Computed values

compound  system  method  quadrupole coupling constant e²qQ/h of ⁷⁵As [MHz]  N↑ − N↓ in the atom's Voronoi cell [electrons]
GaAs (gallium arsenide)  Cr_Ga, charge -1, spin 2, about Cs symmetry, nucleus: As with 3 Ga at 2.41 to 2.44 Å and 1 Cr at 2.49 Å, 2.49 Å from the atom with the most spin, mean of 2 alike  DD-PBE0 on HSE06 geometries  -94.4  -0.018